Computed values

Within LAK on r2SCAN geometries, an O vacancy (charge +1; the missing O was bonded to 1 Ga and 2 Zn; nearest metals Ga at 1.5 Å, Zn at 1.8 Å, Zn at 2.1 Å, Zn at 3.4 Å and Ga at 3.6 Å) in InGaZnO4 in a low-density amorphous state at 5.24 g/cm³ (remark: not checked against measurements; a learned potential made the glass; this form is never the stable one in HSE06) is found to have a root-mean-square width of the entire electron spin resonance spectrum arising from indium, gallium and hydrogen hyperfine interactions of 39.3 mT, a standard deviation σ of the entire In, Ga and H hyperfine pattern in ESR after removing the nucleus with the largest contribution of 12.3 mT and a spin participation ratio (as a fraction of a cell of about 170 atoms) of 0.047.

An O vacancy (charge +1; the missing O was bonded to 1 Ga and 3 Zn; nearest metals Ga at 1.7 Å, Zn at 2.1 Å, Zn at 2.4 Å, Zn at 2.7 Å and Zn at 3.3 Å) in amorphous In-Ga-Zn-O (In:Ga:Zn = 1:3:6) was studied in LAK on r2SCAN geometries (remark: not checked against measurements; a learned potential made the glass; this form is never the stable one in HSE06), where its root-mean-square width of the entire electron spin resonance spectrum arising from indium, gallium and hydrogen hyperfine interactions equals 116.7 mT, its standard deviation σ of the entire In, Ga and H hyperfine pattern in ESR after removing the nucleus with the largest contribution equals 11.8 mT and its spin participation ratio (as a fraction of a cell of about 150 atoms) equals 0.039.

Interstitial H (charge 0; with a neutral H atom or a hole on O) in a-GaZnO (Ga:Zn = 2:1) was studied in LAK on r2SCAN geometries (remark: not checked against measurements; a learned potential made the glass; such forms are almost never the stable ones; some sites aren't minima in HSE06), where its site-averaged root-mean-square width of the overall ESR hyperfine envelope from In, Ga and H nuclei (4 sites) equals 14.5 mT, its total In, Ga and H hyperfine broadening of the ESR signal (1σ), lowest of 4 sites equals 7.7 mT, its rms width of the whole ESR spectrum from In, Ga and H hyperfine splittings (largest of 4 sites) equals 17.0 mT and its 1σ dispersion across 4 sites of the root-mean-square width of the complete electron paramagnetic resonance spectrum from In, Ga and H hyperfine couplings equals 4.6 mT.

Within HSE06 on r2SCAN geometries, an O vacancy (charge +1; the missing O was bonded to 3 In and 1 Zn; nearest metals In at 1.9 Å, Zn at 2.2 Å, In at 2.3 Å, In at 2.4 Å and Ga at 3.3 Å) in amorphous In-Ga-Zn oxide (In:Ga:Zn = 2:1:1) (remark: not checked against measurements; a learned potential made the glass; this form is never the stable one in HSE06) is found to have a root-mean-square width of the entire electron spin resonance spectrum arising from indium, gallium and hydrogen hyperfine interactions of 312.5 mT, a standard deviation σ of the entire In, Ga and H hyperfine pattern in ESR after removing the nucleus with the largest contribution of 59.1 mT and a spin participation ratio (as a fraction of a cell of about 170 atoms) of 0.043.

Interstitial H (charge 0; as H on metal; nearest metals Zn at 1.8 Å, Zn at 2.1 Å, Ga at 2.4 Å, Zn at 2.4 Å and Zn at 2.9 Å) in amorphous In-Ga-Zn-O (In:Ga:Zn = 1:1:4) was studied in LAK on r2SCAN geometries (remark: not checked against measurements; a learned potential made the glass; this form is never the stable one in HSE06), where its root-mean-square width of the entire electron spin resonance spectrum arising from indium, gallium and hydrogen hyperfine interactions equals 18.0 mT, its standard deviation σ of the entire In, Ga and H hyperfine pattern in ESR after removing the nucleus with the largest contribution equals 4.3 mT and its spin participation ratio (as a fraction of a cell of about 160 atoms) equals 0.040.

An O vacancy (charge +1; the missing O was bonded to 2 Ga and 1 Zn; nearest metals Ga at 1.6 Å, Zn at 2.0 Å, Ga at 2.5 Å, Ga at 2.8 Å and Ga at 3.2 Å) in amorphous Ga-Zn oxide (Ga:Zn = 5:1) was studied in LAK on r2SCAN geometries (remark: not checked against measurements; a learned potential made the glass; this form is never the stable one in HSE06), where its root-mean-square width of the entire electron spin resonance spectrum arising from indium, gallium and hydrogen hyperfine interactions equals 123.1 mT, its standard deviation σ of the entire In, Ga and H hyperfine pattern in ESR after removing the nucleus with the largest contribution equals 6.1 mT and its spin participation ratio (as a fraction of a cell of about 170 atoms) equals 0.026.

An O vacancy (charge +1; the missing O was bonded to 2 Ga and 1 Zn; nearest metals Ga at 1.9 Å, Zn at 2.0 Å, Ga at 2.2 Å, Ga at 3.7 Å and Zn at 3.9 Å) in amorphous In-Ga-Zn oxide (In:Ga:Zn = 1:3:2) was studied in DFT (r2SCAN) (remark: not checked against measurements; a learned potential made the glass; this form is never the stable one in HSE06), where its root-mean-square width of the entire electron spin resonance spectrum arising from indium, gallium and hydrogen hyperfine interactions equals 34.9 mT, its standard deviation σ of the entire In, Ga and H hyperfine pattern in ESR after removing the nucleus with the largest contribution equals 6.3 mT and its spin participation ratio (as a fraction of a cell of about 170 atoms) equals 0.056.

An O vacancy holding one H (charge 0; as H on metal; the missing O was bonded to 3 Ga; nearest metals Ga at 1.8 Å, Ga at 2.0 Å, Ga at 2.6 Å, Ga at 2.7 Å and Ga at 3.0 Å) in non-crystalline Ga2O3 was studied in HSE06 on r2SCAN geometries (remark: not checked against measurements; a learned potential made the glass; it may ionize in a larger cell; this form is never the stable one in HSE06), where its root-mean-square width of the entire electron spin resonance spectrum arising from indium, gallium and hydrogen hyperfine interactions equals 117.4 mT, its standard deviation σ of the entire In, Ga and H hyperfine pattern in ESR after removing the nucleus with the largest contribution equals 15.2 mT and its spin participation ratio (as a fraction of a cell of about 180 atoms) equals 0.031.

Within DFT (r2SCAN), an O vacancy (charge +1; the missing O was bonded to 1 In and 2 Ga; nearest metals Ga at 1.8 Å, Ga at 2.3 Å, In at 3.3 Å, In at 3.3 Å and Ga at 3.5 Å) in amorphous In-Ga-Zn-O (In:Ga:Zn = 1:2:1) (remark: not checked against measurements; a learned potential made the glass; this form is never the stable one in HSE06) is found to have a root-mean-square width of the entire electron spin resonance spectrum arising from indium, gallium and hydrogen hyperfine interactions of 142.6 mT, a standard deviation σ of the entire In, Ga and H hyperfine pattern in ESR after removing the nucleus with the largest contribution of 7.3 mT and a spin participation ratio (as a fraction of a cell of about 170 atoms) of 0.020.

An O vacancy (charge +1; the missing O was bonded to 3 In; nearest metals In at 2.2 Å, In at 2.2 Å, In at 2.4 Å, Zn at 3.2 Å and Zn at 3.4 Å) in a-InZnO (In:Zn = 1:1) was studied in DFT (r2SCAN) (remark: not checked against measurements; a learned potential made the glass; it may ionize in a larger cell; this form is never the stable one in HSE06), where its root-mean-square width of the entire electron spin resonance spectrum arising from indium, gallium and hydrogen hyperfine interactions equals 156.1 mT, its standard deviation σ of the entire In, Ga and H hyperfine pattern in ESR after removing the nucleus with the largest contribution equals 101.8 mT and its spin participation ratio (as a fraction of a cell of about 160 atoms) equals 0.094.

Within HSE06 on r2SCAN geometries, an O vacancy holding one H (charge 0; as H on metal; the missing O was bonded to 1 Ga and 3 Zn; nearest metals Zn at 1.8 Å, Ga at 1.8 Å, Zn at 2.9 Å, Zn at 3.4 Å and Zn at 3.4 Å) in amorphous In-Ga-Zn oxide (In:Ga:Zn = 1:1:2) (remark: not checked against measurements; a learned potential made the glass; this form is never the stable one in HSE06) is found to have a root-mean-square width of the entire electron spin resonance spectrum arising from indium, gallium and hydrogen hyperfine interactions of 39.8 mT, a standard deviation σ of the entire In, Ga and H hyperfine pattern in ESR after removing the nucleus with the largest contribution of 6.1 mT and a spin participation ratio (as a fraction of a cell of about 160 atoms) of 0.041.

Interstitial H (charge 0; as H on metal; nearest metals Zn at 1.7 Å, In at 2.0 Å, Zn at 3.1 Å, In at 3.2 Å and Ga at 3.3 Å) in amorphous In-Ga-Zn-O (In:Ga:Zn = 2:1:2) was studied in DFT (r2SCAN) (remark: not checked against measurements; a learned potential made the glass; the structure isn't a minimum in HSE06; this form is never the stable one in HSE06), where its root-mean-square width of the entire electron spin resonance spectrum arising from indium, gallium and hydrogen hyperfine interactions equals 21.4 mT, its standard deviation σ of the entire In, Ga and H hyperfine pattern in ESR after removing the nucleus with the largest contribution equals 16.6 mT and its spin participation ratio (as a fraction of a cell of about 160 atoms) equals 0.054.

Within LAK on r2SCAN geometries, an O vacancy (charge +1; the missing O was bonded to 2 Ga and 1 Zn; nearest metals Ga at 1.5 Å, Ga at 2.0 Å, Zn at 2.1 Å, Ga at 3.3 Å and Ga at 3.4 Å) in a-GaZnO (Ga:Zn = 1:1) (remark: not checked against measurements; a learned potential made the glass; this form is never the stable one in HSE06) is found to have a root-mean-square width of the entire electron spin resonance spectrum arising from indium, gallium and hydrogen hyperfine interactions of 57.3 mT, a standard deviation σ of the entire In, Ga and H hyperfine pattern in ESR after removing the nucleus with the largest contribution of 2.3 mT and a spin participation ratio (as a fraction of a cell of about 160 atoms) of 0.045.

Interstitial H (charge 0; with a neutral H atom or a hole on O) in amorphous In-Ga-Zn oxide (In:Ga:Zn = 3:1:2) was studied in HSE06 on r2SCAN geometries (remark: not checked against measurements; a learned potential made the glass; such forms are almost never the stable ones; most sites ionize in HSE06), where its site-averaged root-mean-square width of the overall ESR hyperfine envelope from In, Ga and H nuclei (9 sites) equals 24.8 mT, its total In, Ga and H hyperfine broadening of the ESR signal (1σ), lowest of 9 sites equals 14.2 mT, its rms width of the whole ESR spectrum from In, Ga and H hyperfine splittings (largest of 9 sites) equals 38.0 mT and its 1σ dispersion across 9 sites of the root-mean-square width of the complete electron paramagnetic resonance spectrum from In, Ga and H hyperfine couplings equals 8.8 mT.

Within DFT (r2SCAN), an O vacancy holding one H (charge 0; as H on metal; the missing O was bonded to 1 In and 2 Ga; nearest metals In at 2.0 Å, Zn at 2.2 Å, In at 3.1 Å, Ga at 3.2 Å and Ga at 3.2 Å) in amorphous In-Ga-Zn-O (In:Ga:Zn = 2:3:1) (remark: not checked against measurements; a learned potential made the glass; this form is never the stable one in HSE06) is found to have a root-mean-square width of the entire electron spin resonance spectrum arising from indium, gallium and hydrogen hyperfine interactions of 443.4 mT, a standard deviation σ of the entire In, Ga and H hyperfine pattern in ESR after removing the nucleus with the largest contribution of 27.0 mT and a spin participation ratio (as a fraction of a cell of about 170 atoms) of 0.041.

Within HSE06 on r2SCAN geometries, an O vacancy (charge +1; the missing O was bonded to 1 In, 1 Ga and 2 Zn; nearest metals Ga at 1.8 Å, Zn at 2.2 Å, Zn at 2.3 Å, In at 2.5 Å and Zn at 3.5 Å) in amorphous In-Ga-Zn-O (In:Ga:Zn = 2:1:3) (remark: not checked against measurements; a learned potential made the glass; this form is never the stable one in HSE06) is found to have a root-mean-square width of the entire electron spin resonance spectrum arising from indium, gallium and hydrogen hyperfine interactions of 58.4 mT, a standard deviation σ of the entire In, Ga and H hyperfine pattern in ESR after removing the nucleus with the largest contribution of 10.6 mT and a spin participation ratio (as a fraction of a cell of about 160 atoms) of 0.047.

Within HSE06 on r2SCAN geometries, an O vacancy (charge +1; the missing O was bonded to 2 In and 2 Zn; nearest metals In at 1.7 Å, In at 2.1 Å, Zn at 2.4 Å, Zn at 2.7 Å and Zn at 2.9 Å) in amorphous In-Ga-Zn-O (In:Ga:Zn = 5:1:6) (remark: not checked against measurements; a learned potential made the glass; it may ionize in a larger cell; this form is never the stable one in HSE06) is found to have a root-mean-square width of the entire electron spin resonance spectrum arising from indium, gallium and hydrogen hyperfine interactions of 355.1 mT, a standard deviation σ of the entire In, Ga and H hyperfine pattern in ESR after removing the nucleus with the largest contribution of 81.1 mT and a spin participation ratio (as a fraction of a cell of about 160 atoms) of 0.048.

Within HSE06 on r2SCAN geometries, an O vacancy (charge +1; the missing O was bonded to 2 Ga and 1 Zn; nearest metals Ga at 1.8 Å, Ga at 2.0 Å, Zn at 2.6 Å, Zn at 3.0 Å and Zn at 3.4 Å) in a-GaZnO (Ga:Zn = 1:5) (remark: not checked against measurements; a learned potential made the glass; this form is never the stable one in HSE06) is found to have a root-mean-square width of the entire electron spin resonance spectrum arising from indium, gallium and hydrogen hyperfine interactions of 39.4 mT, a standard deviation σ of the entire In, Ga and H hyperfine pattern in ESR after removing the nucleus with the largest contribution of 22.7 mT and a spin participation ratio (as a fraction of a cell of about 150 atoms) of 0.059.

Within HSE06 on r2SCAN geometries, an O vacancy (charge +1) in amorphous In-Ga-Zn oxide (In:Ga:Zn = 4:2:3) (remark: not checked against measurements; a learned potential made the glass; such forms are almost never the stable ones; most sites may ionize in a larger cell) is found to have a site-averaged root-mean-square width of the overall ESR hyperfine envelope from In, Ga and H nuclei (18 sites) of 223.6 mT, a total In, Ga and H hyperfine broadening of the ESR signal (1σ), lowest of 18 sites of 52.5 mT, an rms width of the whole ESR spectrum from In, Ga and H hyperfine splittings (largest of 18 sites) of 618.8 mT and a 1σ dispersion across 18 sites of the root-mean-square width of the complete electron paramagnetic resonance spectrum from In, Ga and H hyperfine couplings of 151.5 mT.

Within HSE06 on r2SCAN geometries, an O vacancy holding one H (charge 0; as H on metal; the missing O was bonded to 4 In; nearest metals In at 2.1 Å, In at 2.1 Å, In at 2.6 Å, In at 2.6 Å and In at 2.9 Å) in amorphous In-Ga-Zn-O (In:Ga:Zn = 3:1:1) (remark: not checked against measurements; a learned potential made the glass; it may ionize in a larger cell; this form is never the stable one in HSE06) is found to have a root-mean-square width of the entire electron spin resonance spectrum arising from indium, gallium and hydrogen hyperfine interactions of 472.6 mT, a standard deviation σ of the entire In, Ga and H hyperfine pattern in ESR after removing the nucleus with the largest contribution of 64.8 mT and a spin participation ratio (as a fraction of a cell of about 170 atoms) of 0.033.

Within DFT (r2SCAN), an O vacancy (charge +1; the missing O was bonded to 3 Ga; nearest metals Ga at 1.8 Å, Ga at 2.0 Å, Ga at 2.2 Å, In at 3.3 Å and Ga at 3.4 Å) in amorphous In-Ga oxide (In:Ga = 1:2) (remark: not checked against measurements; a learned potential made the glass; this form is never the stable one in HSE06) is found to have a root-mean-square width of the entire electron spin resonance spectrum arising from indium, gallium and hydrogen hyperfine interactions of 73.2 mT, a standard deviation σ of the entire In, Ga and H hyperfine pattern in ESR after removing the nucleus with the largest contribution of 35.8 mT and a spin participation ratio (as a fraction of a cell of about 180 atoms) of 0.042.

Within DFT (r2SCAN), an O vacancy (charge +1) in a-InGaO (In:Ga = 3:1) (remark: not checked against measurements; a learned potential made the glass; such forms are almost never the stable ones; most sites may ionize in a larger cell) is found to have a site-averaged root-mean-square width of the overall ESR hyperfine envelope from In, Ga and H nuclei (15 sites) of 157.3 mT, a total In, Ga and H hyperfine broadening of the ESR signal (1σ), lowest of 15 sites of 61.4 mT, an rms width of the whole ESR spectrum from In, Ga and H hyperfine splittings (largest of 15 sites) of 547.3 mT and a 1σ dispersion across 15 sites of the root-mean-square width of the complete electron paramagnetic resonance spectrum from In, Ga and H hyperfine couplings of 128.9 mT.